DFT results

r²SCAN gives tetragonal AlCrSi (space group I4mm) a D_calc of 4.66 g/cm3, an energy above the convex hull of competing phases of 90 meV per atom, an energy of cohesion of 4.06 eV per atom and a DOS(E_F) of 0.33 per eV per atom. r²SCAN+D4 gives monoclinic Bi2AsS2 (space group C2/m) a D_calc of 7.14 g/cm3 and an energy above the convex hull of competing phases of 15 meV per atom. r²SCAN predicts that Ni5SiB (space group P4/mmm) has a D_calc of 7.95 g/cm3, an energy above the convex hull of competing phases of 30 meV per atom, an energy of cohesion of 5.22 eV per atom and a DOS(E_F) of 0.69 per eV per atom. r²SCAN predicts that orthorhombic Zn2Gd (space group Imma) has a D_calc of 7.92 g/cm3, an energy above the convex hull of competing phases of -42 meV per atom, an energy of cohesion of 2.72 eV per atom and a DOS(E_F) of 0.72 per eV per atom. r²SCAN predicts that triclinic CrBi17Y6O36 (space group P1) has a D_calc of 7.69 g/cm3, an energy above the convex hull of competing phases of 94 meV per atom and an energy of cohesion of 4.72 eV per atom. r²SCAN gives triclinic Ga16Sr8S31 (space group P1) a D_calc of 3.55 g/cm3, an energy above the convex hull of competing phases of 26 meV per atom and an energy of cohesion of 4.10 eV per atom. r²SCAN gives tetragonal SnPd5Sc (space group P4/mmm) a D_calc of 9.65 g/cm3, an energy above the convex hull of competing phases of 11 meV per atom, an energy of cohesion of 4.68 eV per atom and a DOS(E_F) of 0.21 per eV per atom. r²SCAN predicts that hexagonal Ta2SiC (space group P6_3/mmc) has a D_calc of 12.17 g/cm3, an energy above the convex hull of competing phases of 67 meV per atom, an energy of cohesion of 7.58 eV per atom and a DOS(E_F) of 0.28 per eV per atom. r²SCAN gives orthorhombic ZnMg4Se5 (space group Cmc2_1) a D_calc of 3.63 g/cm3, an energy above the convex hull of competing phases of 7 meV per atom and an energy of cohesion of 3.44 eV per atom. r²SCAN+rVV10 gives tetragonal HgBa2 (space group I4/mmm) a D_calc of 5.95 g/cm3, an energy above the convex hull of competing phases of -35 meV per atom, an energy of cohesion of 2.17 eV per atom and a DOS(E_F) of 1.00 per eV per atom. r²SCAN gives tetragonal Pt8Te (space group I4/mmm) a D_calc of 19.50 g/cm3, an energy above the convex hull of competing phases of 118 meV per atom, an energy of cohesion of 5.27 eV per atom and a DOS(E_F) of 0.94 per eV per atom. r²SCAN gives monoclinic Ta3ZrN6 (space group P2_1/m) a D_calc of 11.63 g/cm3, an energy above the convex hull of competing phases of 47 meV per atom, an energy of cohesion of 7.19 eV per atom and a DOS(E_F) of 0.13 per eV per atom. r²SCAN predicts that monoclinic ThGeN (space group P2_1/m) has a D_calc of 8.63 g/cm3, an energy above the convex hull of competing phases of -56 meV per atom, an energy of cohesion of 6.18 eV per atom and a DOS(E_F) of 0.35 per eV per atom. r²SCAN+rVV10 predicts that orthorhombic Hg3Te2Se (space group Imm2) has a D_calc of 7.91 g/cm3, an energy above the convex hull of competing phases of 14 meV per atom, an energy of cohesion of 1.83 eV per atom and a DOS(E_F) of 0.01 per eV per atom. r²SCAN gives monoclinic potassium diuranate (K2U2O7) (space group P2_1/c) a D_calc of 6.00 g/cm3, an energy above the convex hull of competing phases of -72 meV per atom and an energy of cohesion of 6.03 eV per atom. r²SCAN gives monoclinic Ti3Hf2C4 (space group C2/m) a D_calc of 8.26 g/cm3, an energy above the convex hull of competing phases of 51 meV per atom, an energy of cohesion of 7.30 eV per atom and a DOS(E_F) of 0.25 per eV per atom. r²SCAN gives monoclinic VSr2Cl6 (space group P2_1/c) a D_calc of 3.20 g/cm3, an energy above the convex hull of competing phases of 2 meV per atom and an energy of cohesion of 4.26 eV per atom. r²SCAN predicts that AlGeP (space group P3m1) has a D_calc of 3.38 g/cm3, an energy above the convex hull of competing phases of 63 meV per atom and an energy of cohesion of 4.06 eV per atom. r²SCAN predicts that triclinic WSn8Al15O32 (space group P1) has a D_calc of 4.23 g/cm3, an energy above the convex hull of competing phases of 148 meV per atom and an energy of cohesion of 5.75 eV per atom. r²SCAN+rVV10 gives tetragonal CuPt2Ti (space group I4/mmm) a D_calc of 14.79 g/cm3, an energy above the convex hull of competing phases of -82 meV per atom, an energy of cohesion of 6.14 eV per atom and a DOS(E_F) of 0.42 per eV per atom. r²SCAN+rVV10 gives BaSr2I6 (space group C2/c) a D_calc of 4.38 g/cm3, an energy above the convex hull of competing phases of 29 meV per atom and an energy of cohesion of 3.61 eV per atom. r²SCAN+rVV10 gives orthorhombic Al2ZnGeN4 (space group Pmn2_1) a D_calc of 4.76 g/cm3, an energy above the convex hull of competing phases of -3 meV per atom and an energy of cohesion of 5.09 eV per atom. r²SCAN gives trigonal Ni2ZrGdAs2 (space group P-3m1) a D_calc of 8.27 g/cm3, an energy above the convex hull of competing phases of 65 meV per atom, an energy of cohesion of 5.17 eV per atom and a DOS(E_F) of 0.42 per eV per atom. r²SCAN gives tetragonal Al2MgGeN4 (space group I-42m) a D_calc of 3.89 g/cm3, an energy above the convex hull of competing phases of 38 meV per atom and an energy of cohesion of 5.14 eV per atom.